## glauberite (Na<sub>2</sub>CaS<sub>2</sub>O<sub>8</sub>), holes
HSE06+SOC results
remark: The holes are so heavy that they may hop rather than move in bands, which the calculation assumes
Seebeck coefficient at 600 K (doping 1e+18 per cm³): 813 μV/K
Seebeck coefficient at 600 K (doping 1e+19 per cm³): 615 μV/K
Seebeck coefficient at 600 K (doping 1e+20 per cm³): 416 μV/K
Seebeck coefficient at 600 K (doping 1e+21 per cm³): 218 μV/K

## Ba<sub>7</sub>Cl<sub>2</sub>F<sub>12</sub> (space group P-6), holes
HSE06+SOC results
remark: The holes are so heavy that they may hop rather than move in bands, which the calculation assumes
Seebeck coefficient at 600 K (doping 1e+18 per cm³): 724 μV/K
Seebeck coefficient at 600 K (doping 1e+19 per cm³): 526 μV/K
Seebeck coefficient at 600 K (doping 1e+20 per cm³): 327 μV/K
Seebeck coefficient at 600 K (doping 1e+21 per cm³): 130 μV/K

## Ti2Sn3O10 (space group Cmm2), electrons
r2SCAN+SOC results
Seebeck coefficient at 600 K (doping 1e+18 per cm³): -628 μV/K
Seebeck coefficient at 600 K (doping 1e+19 per cm³): -430 μV/K
Seebeck coefficient at 600 K (doping 1e+20 per cm³): -236 μV/K
Seebeck coefficient at 600 K (doping 1e+21 per cm³): -83 μV/K

## SrLa2O4 (space group Fd-3m), electrons
r2SCAN+SOC results
Seebeck coefficient at 600 K (doping 1e+18 per cm³): -556 μV/K
Seebeck coefficient at 600 K (doping 1e+19 per cm³): -362 μV/K
Seebeck coefficient at 600 K (doping 1e+20 per cm³): -200 μV/K
Seebeck coefficient at 600 K (doping 1e+21 per cm³): -89 μV/K

## orthorhombic ScLaO<sub>3</sub>, CB electrons
r2SCAN+SOC results
Seebeck coefficient at 600 K (doping 1e+18 per cm³): -649 μV/K
Seebeck coefficient at 600 K (doping 1e+19 per cm³): -451 μV/K
Seebeck coefficient at 600 K (doping 1e+20 per cm³): -261 μV/K
Seebeck coefficient at 600 K (doping 1e+21 per cm³): -122 μV/K

## InBa<sub>4</sub>SbO<sub>8</sub> (space group Cmmm), CB electrons
HSE06+SOC results
Seebeck coefficient at 600 K (doping 1e+18 per cm³): -463 μV/K
Seebeck coefficient at 600 K (doping 1e+19 per cm³): -269 μV/K
Seebeck coefficient at 600 K (doping 1e+20 per cm³): -104 μV/K

## PdY<sub>6</sub>Br<sub>10</sub> (space group P-1), holes
HSE06+SOC results
Seebeck coefficient at 600 K (doping 1e+18 per cm³): 599 μV/K
Seebeck coefficient at 600 K (doping 1e+19 per cm³): 444 μV/K
Seebeck coefficient at 600 K (doping 1e+20 per cm³): 250 μV/K
Seebeck coefficient at 600 K (doping 1e+21 per cm³): 72 μV/K

## ordered GaSb<sub>0.25</sub>As<sub>0.75</sub> (space group P-43m), holes
r2SCAN+SOC results
remark: The undoped crystal's own electrons and holes change the coefficient by 10 μV/K or more up to 10¹⁸ per cm³ at 600 K and up to 10¹⁹ at 900 K, and the second set's often at heavier doping and lower temperature too. Those values, of which some even have their sign reversed, hang on the gap, and on giving electrons and holes the same relaxation time. r2SCAN usually makes a gap too narrow. HSE06 gives these bands a gap of 0.69 eV
Seebeck coefficient at 600 K (doping 1e+18 per cm³): 366 μV/K
Seebeck coefficient at 600 K (doping 1e+19 per cm³): 326 μV/K
Seebeck coefficient at 600 K (doping 1e+20 per cm³): 158 μV/K
Seebeck coefficient at 600 K (doping 1e+21 per cm³): 63 μV/K

## CuAl2AsSe2 (space group I-4m2), holes
r2SCAN+SOC results
remark: The undoped crystal's own electrons and holes change the coefficient by 10 μV/K or more up to 10¹⁸ per cm³ at 900 K, and the second set's often at heavier doping and lower temperature too. Those values hang on the gap, and on giving electrons and holes the same relaxation time. r2SCAN usually makes a gap too narrow. HSE06 gives these bands a gap of 1.77 eV
Seebeck coefficient at 600 K (doping 1e+18 per cm³): 697 μV/K
Seebeck coefficient at 600 K (doping 1e+19 per cm³): 499 μV/K
Seebeck coefficient at 600 K (doping 1e+20 per cm³): 307 μV/K
Seebeck coefficient at 600 K (doping 1e+21 per cm³): 147 μV/K

## Y<sub>2</sub>CaTe<sub>4</sub> (space group P2/m), CB electrons
HSE06+SOC results
Seebeck coefficient at 600 K (doping 1e+18 per cm³): -537 μV/K
Seebeck coefficient at 600 K (doping 1e+19 per cm³): -343 μV/K
Seebeck coefficient at 600 K (doping 1e+20 per cm³): -174 μV/K
Seebeck coefficient at 600 K (doping 1e+21 per cm³): -62 μV/K

## MgSrP<sub>2</sub>O<sub>7</sub> (space group P2<sub>1</sub>/c), CB electrons
HSE06+SOC results
Seebeck coefficient at 600 K (doping 1e+18 per cm³): -490 μV/K
Seebeck coefficient at 600 K (doping 1e+19 per cm³): -295 μV/K
Seebeck coefficient at 600 K (doping 1e+20 per cm³): -121 μV/K

## MgTi2O5 (space group C2/c), electrons
r2SCAN+SOC results
Seebeck coefficient at 600 K (doping 1e+18 per cm³): -790 μV/K
Seebeck coefficient at 600 K (doping 1e+19 per cm³): -592 μV/K
Seebeck coefficient at 600 K (doping 1e+20 per cm³): -394 μV/K
Seebeck coefficient at 600 K (doping 1e+21 per cm³): -202 μV/K

## SeS (space group P1), electrons
r2SCAN+SOC results
Seebeck coefficient at 600 K (doping 1e+18 per cm³): -674 μV/K
Seebeck coefficient at 600 K (doping 1e+19 per cm³): -476 μV/K
Seebeck coefficient at 600 K (doping 1e+20 per cm³): -284 μV/K
Seebeck coefficient at 600 K (doping 1e+21 per cm³): -130 μV/K

## Mo<sub>2</sub>WSe<sub>6</sub> (space group P3m1), holes
HSE06+SOC results
Seebeck coefficient at 600 K (doping 1e+18 per cm³): 507 μV/K
Seebeck coefficient at 600 K (doping 1e+19 per cm³): 311 μV/K
Seebeck coefficient at 600 K (doping 1e+20 per cm³): 144 μV/K
Seebeck coefficient at 600 K (doping 1e+21 per cm³): 67 μV/K

## hydroxylborite (Mg<sub>3</sub>BO<sub>6</sub>H<sub>3</sub>), holes
HSE06+SOC results
remark: The holes are so heavy that they may hop rather than move in bands, which the calculation assumes
Seebeck coefficient at 600 K (doping 1e+18 per cm³): 911 μV/K
Seebeck coefficient at 600 K (doping 1e+19 per cm³): 713 μV/K
Seebeck coefficient at 600 K (doping 1e+20 per cm³): 514 μV/K
Seebeck coefficient at 600 K (doping 1e+21 per cm³): 314 μV/K

## Sn<sub>2</sub>PtFeNb<sub>2</sub> (space group I-42d), holes
HSE06+SOC results
Seebeck coefficient at 600 K (doping 1e+18 per cm³): 732 μV/K
Seebeck coefficient at 600 K (doping 1e+19 per cm³): 534 μV/K
Seebeck coefficient at 600 K (doping 1e+20 per cm³): 336 μV/K
Seebeck coefficient at 600 K (doping 1e+21 per cm³): 151 μV/K

## TiAl<sub>4</sub>O<sub>8</sub> (space group C2/m), holes
HSE06+SOC results
remark: The holes are so heavy that they may hop rather than move in bands, which the calculation assumes
Seebeck coefficient at 600 K (doping 1e+18 per cm³): 806 μV/K
Seebeck coefficient at 600 K (doping 1e+19 per cm³): 607 μV/K
Seebeck coefficient at 600 K (doping 1e+20 per cm³): 409 μV/K
Seebeck coefficient at 600 K (doping 1e+21 per cm³): 213 μV/K

## ZnCaBaSb<sub>2</sub> (space group Cmc2<sub>1</sub>), holes
r2SCAN+SOC results
remark: The undoped crystal's own electrons and holes change the coefficient by 10 μV/K or more up to 10¹⁸ per cm³ at 300 K, up to 10¹⁹ at 600 K and up to 10¹⁹ at 900 K, and the second set's often at heavier doping and lower temperature too. Those values, of which some even have their sign reversed, hang on the gap, and on giving electrons and holes the same relaxation time. r2SCAN usually makes a gap too narrow. HSE06 gives these bands a gap of 0.36 eV
Seebeck coefficient at 600 K (doping 1e+18 per cm³): 24 μV/K
Seebeck coefficient at 600 K (doping 1e+19 per cm³): 239 μV/K
Seebeck coefficient at 600 K (doping 1e+20 per cm³): 139 μV/K
Seebeck coefficient at 600 K (doping 1e+21 per cm³): 40 μV/K

## InSbSe (space group Cm), holes
HSE06+SOC results
Seebeck coefficient at 600 K (doping 1e+18 per cm³): 595 μV/K
Seebeck coefficient at 600 K (doping 1e+19 per cm³): 398 μV/K
Seebeck coefficient at 600 K (doping 1e+20 per cm³): 212 μV/K
Seebeck coefficient at 600 K (doping 1e+21 per cm³): 73 μV/K

## Lu<sub>2</sub>SrO<sub>4</sub> (space group Pnma), CB electrons
r2SCAN+SOC results
Seebeck coefficient at 600 K (doping 1e+18 per cm³): -548 μV/K
Seebeck coefficient at 600 K (doping 1e+19 per cm³): -351 μV/K
Seebeck coefficient at 600 K (doping 1e+20 per cm³): -167 μV/K
Seebeck coefficient at 600 K (doping 1e+21 per cm³): -44 μV/K

## half-Heusler BiNiY (space group F-43m), holes
r2SCAN+SOC results
remark: The undoped crystal's own electrons and holes change the coefficient by 10 μV/K or more up to 10¹⁸ per cm³ at 300 K, up to 10¹⁹ at 600 K and up to 10²⁰ at 900 K, and the second set's often at heavier doping and lower temperature too. Those values, of which some even have their sign reversed, hang on the gap, and on giving electrons and holes the same relaxation time. HSE06 gives these bands a gap of 0.17 eV
Seebeck coefficient at 600 K (doping 1e+18 per cm³): 26 μV/K
Seebeck coefficient at 600 K (doping 1e+19 per cm³): 113 μV/K
Seebeck coefficient at 600 K (doping 1e+20 per cm³): 149 μV/K
Seebeck coefficient at 600 K (doping 1e+21 per cm³): 52 μV/K

## ordered MgSe<sub>0.5</sub>S<sub>0.5</sub> (space group I-42d), CB electrons
HSE06+SOC results
Seebeck coefficient at 600 K (doping 1e+18 per cm³): -398 μV/K
Seebeck coefficient at 600 K (doping 1e+19 per cm³): -208 μV/K
Seebeck coefficient at 600 K (doping 1e+20 per cm³): -71 μV/K

## tetragonal HfSrO<sub>3</sub> (space group I4/mcm), holes
HSE06+SOC results
Seebeck coefficient at 600 K (doping 1e+18 per cm³): 823 μV/K
Seebeck coefficient at 600 K (doping 1e+19 per cm³): 625 μV/K
Seebeck coefficient at 600 K (doping 1e+20 per cm³): 427 μV/K
Seebeck coefficient at 600 K (doping 1e+21 per cm³): 232 μV/K

## NiMgYbH<sub>4</sub> (space group P2<sub>1</sub>3), CB electrons
r2SCAN+SOC results
remark: The undoped crystal's own electrons and holes change the coefficient by 10 μV/K or more up to 10¹⁸ per cm³ at 300 K, up to 10²⁰ at 600 K and up to 10²¹ at 900 K, and the second set's often at heavier doping and lower temperature too. Those values hang on the gap, and on giving electrons and holes the same relaxation time. r2SCAN usually makes a gap too narrow. HSE06 gives these bands a gap of 1.86 eV
Seebeck coefficient at 600 K (doping 1e+18 per cm³): -346 μV/K
Seebeck coefficient at 600 K (doping 1e+19 per cm³): -344 μV/K
Seebeck coefficient at 600 K (doping 1e+20 per cm³): -322 μV/K
Seebeck coefficient at 600 K (doping 1e+21 per cm³): -190 μV/K

## ordered Mg<sub>0.5</sub>Zn<sub>0.5</sub>Te<sub>0.5</sub>Se<sub>0.5</sub> (space group R3m), CB electrons
HSE06+SOC results
Seebeck coefficient at 600 K (doping 1e+18 per cm³): -354 μV/K
Seebeck coefficient at 600 K (doping 1e+19 per cm³): -171 μV/K
Seebeck coefficient at 600 K (doping 1e+20 per cm³): -74 μV/K

## monoclinic K<sub>2</sub>TeCl<sub>6</sub>, CB electrons
HSE06+SOC results
Seebeck coefficient at 600 K (doping 1e+18 per cm³): -672 μV/K
Seebeck coefficient at 600 K (doping 1e+19 per cm³): -475 μV/K
Seebeck coefficient at 600 K (doping 1e+20 per cm³): -281 μV/K
Seebeck coefficient at 600 K (doping 1e+21 per cm³): -103 μV/K

## PtAgAsS<sub>2</sub> (space group Cmc2<sub>1</sub>), CB electrons
HSE06+SOC results
Seebeck coefficient at 600 K (doping 1e+18 per cm³): -566 μV/K
Seebeck coefficient at 600 K (doping 1e+19 per cm³): -375 μV/K
Seebeck coefficient at 600 K (doping 1e+20 per cm³): -205 μV/K
Seebeck coefficient at 600 K (doping 1e+21 per cm³): -92 μV/K

## Mg(NO3)2·2H2O (space group P21/c), electrons
r2SCAN+SOC results
Seebeck coefficient at 600 K (doping 1e+18 per cm³): -767 μV/K
Seebeck coefficient at 600 K (doping 1e+19 per cm³): -569 μV/K
Seebeck coefficient at 600 K (doping 1e+20 per cm³): -371 μV/K
Seebeck coefficient at 600 K (doping 1e+21 per cm³): -177 μV/K

## LiClO<sub>4</sub> (space group Pnma), CB electrons
HSE06+SOC results
Seebeck coefficient at 600 K (doping 1e+18 per cm³): -553 μV/K
Seebeck coefficient at 600 K (doping 1e+19 per cm³): -356 μV/K
Seebeck coefficient at 600 K (doping 1e+20 per cm³): -172 μV/K
Seebeck coefficient at 600 K (doping 1e+21 per cm³): -55 μV/K

## Ba2WO3F4 (space group Cc), electrons
HSE06+SOC results
Seebeck coefficient at 600 K (doping 1e+18 per cm³): -748 μV/K
Seebeck coefficient at 600 K (doping 1e+19 per cm³): -549 μV/K
Seebeck coefficient at 600 K (doping 1e+20 per cm³): -350 μV/K
Seebeck coefficient at 600 K (doping 1e+21 per cm³): -144 μV/K

## AlAgGe<sub>2</sub>O<sub>6</sub> (space group C2/c), holes
HSE06+SOC results
Seebeck coefficient at 600 K (doping 1e+18 per cm³): 726 μV/K
Seebeck coefficient at 600 K (doping 1e+19 per cm³): 527 μV/K
Seebeck coefficient at 600 K (doping 1e+20 per cm³): 330 μV/K
Seebeck coefficient at 600 K (doping 1e+21 per cm³): 136 μV/K

## barium tetragermanate-type BaSi<sub>4</sub>O<sub>9</sub> (space group P321), CB electrons
HSE06+SOC results
Seebeck coefficient at 600 K (doping 1e+18 per cm³): -537 μV/K
Seebeck coefficient at 600 K (doping 1e+19 per cm³): -341 μV/K
Seebeck coefficient at 600 K (doping 1e+20 per cm³): -163 μV/K
Seebeck coefficient at 600 K (doping 1e+21 per cm³): -67 μV/K